compound, space group, method, remark, result
Y2ZrNiCu2Al3, Amm2, SevenNet-l3i5 (machine-learned potential), -, "shear modulus (VRH average) 28.08 GPa; VRH Young's modulus 76.25 GPa; Poisson's ratio (Hill) 0.358; aggregate compressional wave velocity V_P 4.801 km/s; speed of sound (shear waves, polycrystal) 2.261 km/s; Debye temperature from elastic constants 289.1 K"
MgAg2SnS4, I-4, PET-OMat-S (machine-learned potential), -, shear modulus (VRH average) 14.60 GPa; VRH Young's modulus 39.98 GPa; elastic tensor component C11 62.63 GPa; elastic tensor component C12 46.30 GPa; elastic tensor component C13 44.67 GPa; elastic tensor component C33 61.96 GPa
MgScPtCu, F-43m, PET-OMAD-S (machine-learned potential), -, shear modulus (VRH average) 39.47 GPa; VRH Young's modulus 105.7 GPa; elastic tensor component C11 135.6 GPa; elastic tensor component C12 95.59 GPa; elastic tensor component C44 62.11 GPa; Poisson's ratio (Hill) 0.338
Ba2MgS2Br2, I4/mmm, PET-OMat-S (machine-learned potential), -, shear modulus (VRH average) 17.36 GPa; VRH Young's modulus 44.64 GPa; elastic tensor component C11 67.86 GPa; elastic tensor component C12 22.98 GPa; elastic tensor component C13 18.82 GPa; elastic tensor component C33 57.25 GPa
ScGa3Al2N6, P-4m2, PBEsol, -, shear modulus (VRH average) 78.39 GPa; VRH Young's modulus 205.8 GPa; elastic tensor component C11 347.5 GPa; elastic tensor component C12 56.29 GPa; elastic tensor component C13 146.5 GPa
FrScTe2, P63/mmc, PET-MAD-S 1.6 (machine-learned potential), -, shear modulus (VRH average) 17.43 GPa; VRH Young's modulus 43.82 GPa; elastic tensor component C11 52.42 GPa; elastic tensor component C12 16.11 GPa; elastic tensor component C13 18.61 GPa; elastic tensor component C33 60.02 GPa
In4P2AsSb, P-4m2, PET-OMAD-S (machine-learned potential), -, shear modulus (VRH average) 23.95 GPa; VRH Young's modulus 62.59 GPa; elastic tensor component C11 90.62 GPa; elastic tensor component C12 27.04 GPa; elastic tensor component C13 43.76 GPa; elastic tensor component C33 75.39 GPa
Sc4P3N, Pm-3m, HISS, -, "shear modulus (VRH average) 89.24 GPa; VRH Young's modulus 214.4 GPa; frequency of the highest optical mode at Γ in the computed cell 394.2 cm⁻¹; Poisson's ratio (Hill) 0.202; aggregate compressional wave velocity V_P 8.243 km/s; speed of sound (shear waves, polycrystal) 5.040 km/s"
vacancy-ordered double perovskite cesium zirconium bromide, -, rev-vdW-DF2, -, shear modulus (VRH average) 7.87 GPa; VRH Young's modulus 19.97 GPa; elastic tensor component C11 21.72 GPa; elastic tensor component C12 10.80 GPa; elastic tensor component C44 10.04 GPa
Y3Sb2Se, P-3m1, PET-OMat-S (machine-learned potential), -, shear modulus (VRH average) 34.46 GPa; VRH Young's modulus 87.26 GPa; elastic tensor component C11 104.9 GPa; elastic tensor component C12 33.73 GPa; elastic tensor component C13 47.69 GPa; elastic tensor component C33 91.38 GPa
WTi3N4, Pmm2, MACE-MPA-0 (machine-learned potential), -, "shear modulus (VRH average) 139.4 GPa; VRH Young's modulus 366.1 GPa; Poisson's ratio (Hill) 0.313; aggregate compressional wave velocity V_P 7.916 km/s; speed of sound (shear waves, polycrystal) 4.129 km/s; Debye temperature from elastic constants 644.1 K"
Hg2Cd3, C2/m, MACE-MPA-0 (machine-learned potential), doubtful: it relaxed to a cell whose proportions differ from the given one's by over 8%, "shear modulus (VRH average) 4.00 GPa; VRH Young's modulus 11.51 GPa; Poisson's ratio (Hill) 0.439; aggregate compressional wave velocity V_P 1.893 km/s; speed of sound (shear waves, polycrystal) 0.625 km/s; Debye temperature from elastic constants 73.46 K"
AuRhO2, P63/mmc, MACE-MPA-0 (machine-learned potential), -, shear modulus (VRH average) 45.07 GPa; VRH Young's modulus 122.2 GPa; elastic tensor component C11 182.5 GPa; elastic tensor component C12 107.6 GPa; elastic tensor component C13 102.1 GPa; elastic tensor component C33 314.4 GPa
Cs2PbF6, P-3m1, PBEsol, -, shear modulus (VRH average) 10.06 GPa; VRH Young's modulus 26.13 GPa; elastic tensor component C11 38.70 GPa; elastic tensor component C12 16.74 GPa; elastic tensor component C13 14.60 GPa
FeCoSn2Si2, C2, PET-OMat-S (machine-learned potential), -, "shear modulus (VRH average) 64.67 GPa; VRH Young's modulus 165.2 GPa; frequency of the highest optical mode at Γ in the computed cell 298.2 cm⁻¹; Poisson's ratio (Hill) 0.278; aggregate compressional wave velocity V_P 5.351 km/s; speed of sound (shear waves, polycrystal) 2.969 km/s"
AgSr2Br5, C2/c, PBEsol, -, "shear modulus (VRH average) 10.73 GPa; VRH Young's modulus 29.03 GPa; Poisson's ratio (Hill) 0.352; aggregate compressional wave velocity V_P 3.087 km/s; speed of sound (shear waves, polycrystal) 1.474 km/s"
SrFe2O6, P-31m, SevenNet-l3i5 (machine-learned potential), not the ground state, shear modulus (VRH average) 33.08 GPa; VRH Young's modulus 87.48 GPa; elastic tensor component C11 155.5 GPa; elastic tensor component C12 76.37 GPa; elastic tensor component C13 55.96 GPa; elastic tensor component C33 90.14 GPa
Sr5Sb2OTe, P4/mmm, SevenNet-0 (machine-learned potential), -, shear modulus (VRH average) 12.98 GPa; VRH Young's modulus 34.82 GPa; elastic tensor component C11 69.58 GPa; elastic tensor component C12 26.46 GPa; elastic tensor component C13 20.93 GPa; elastic tensor component C33 56.69 GPa
Cu2GaAlTe4, I-42m, PET-OMAD-S+D3(BJ) (machine-learned potential), -, shear modulus (VRH average) 21.70 GPa; VRH Young's modulus 58.14 GPa; elastic tensor component C11 77.54 GPa; elastic tensor component C12 52.08 GPa; elastic tensor component C13 51.50 GPa; elastic tensor component C33 78.16 GPa
Pb6S5Se, C2/m, PBEsol, -, "shear modulus (VRH average) 32.28 GPa; VRH Young's modulus 81.85 GPa; Poisson's ratio (Hill) 0.268; aggregate compressional wave velocity V_P 3.603 km/s; speed of sound (shear waves, polycrystal) 2.029 km/s"
In2AlP2As, I-4m2, PET-OMAD-S+D3(BJ) (machine-learned potential), -, shear modulus (VRH average) 30.69 GPa; VRH Young's modulus 80.58 GPa; elastic tensor component C11 121.7 GPa; elastic tensor component C12 36.96 GPa; elastic tensor component C13 58.39 GPa; elastic tensor component C33 95.56 GPa
Y4C2SbAs, P-6m2, PET-OMat-S (machine-learned potential), -, shear modulus (VRH average) 40.68 GPa; VRH Young's modulus 105.2 GPa; elastic tensor component C11 130.9 GPa; elastic tensor component C12 67.80 GPa; elastic tensor component C13 53.15 GPa; elastic tensor component C33 155.6 GPa
Li4BaSb2, R-3m, SevenNet-0+D3(BJ) (machine-learned potential), -, shear modulus (VRH average) 17.01 GPa; VRH Young's modulus 43.79 GPa; elastic tensor component C11 70.40 GPa; elastic tensor component C12 27.46 GPa; elastic tensor component C13 15.61 GPa; elastic tensor component C33 55.08 GPa
BaPtTe, P63/mmc, PBEsol, -, shear modulus (VRH average) 27.85 GPa; VRH Young's modulus 73.06 GPa; elastic tensor component C11 128.3 GPa; elastic tensor component C12 75.95 GPa; elastic tensor component C13 36.22 GPa; elastic tensor component C33 72.96 GPa
ScAl4N5, I-4m2, MACE-MPA-0 (machine-learned potential), -, shear modulus (VRH average) 74.32 GPa; VRH Young's modulus 195.9 GPa; elastic tensor component C11 353.3 GPa; elastic tensor component C12 61.82 GPa; elastic tensor component C13 145.2 GPa; elastic tensor component C33 215.8 GPa
Pd5AuCu2, I4/mmm, EAM (force field), -, shear modulus (VRH average) 47.05 GPa; VRH Young's modulus 129.3 GPa; elastic tensor component C11 247.5 GPa; elastic tensor component C12 108.2 GPa; elastic tensor component C13 153.9 GPa; elastic tensor component C33 207.4 GPa
CaTeF6, Fm-3m, SevenNet-0 (machine-learned potential), -, shear modulus (VRH average) 19.78 GPa; VRH Young's modulus 53.25 GPa; elastic tensor component C11 137.1 GPa; elastic tensor component C12 18.04 GPa; elastic tensor component C44 7.36 GPa; Poisson's ratio (Hill) 0.346
Cs2RbKF4, P2/m, PBEsol, -, "shear modulus (VRH average) 12.99 GPa; VRH Young's modulus 33.66 GPa; Poisson's ratio (Hill) 0.295; aggregate compressional wave velocity V_P 3.281 km/s; speed of sound (shear waves, polycrystal) 1.768 km/s"
Mg2AgAl, P63/mmc, PET-OMat-S (machine-learned potential), -, shear modulus (VRH average) 33.28 GPa; VRH Young's modulus 83.88 GPa; elastic tensor component C11 118.6 GPa; elastic tensor component C12 53.25 GPa; elastic tensor component C13 20.20 GPa; elastic tensor component C33 106.9 GPa
Cs2CaBr2I2, I4/mmm, PET-OMat-S (machine-learned potential), -, shear modulus (VRH average) 5.70 GPa; VRH Young's modulus 14.77 GPa; elastic tensor component C11 28.20 GPa; elastic tensor component C12 6.64 GPa; elastic tensor component C13 5.10 GPa; elastic tensor component C33 20.16 GPa
RbNaPH, P3m1, MACE-MPA-0 (machine-learned potential), -, shear modulus (VRH average) 10.40 GPa; VRH Young's modulus 26.20 GPa; elastic tensor component C11 47.00 GPa; elastic tensor component C12 17.27 GPa; elastic tensor component C13 8.32 GPa; elastic tensor component C33 19.78 GPa
NiWF6, R-3, r2SCAN, -, shear modulus (VRH average) 23.39 GPa; VRH Young's modulus 57.86 GPa; elastic tensor component C11 56.17 GPa; elastic tensor component C12 9.08 GPa; elastic tensor component C13 33.93 GPa